Simulation summary

formula; symmetry; functional; calculated bandgap [eV]
Pd5Hg4Sb; P4/mmm; PBEsol; 0.00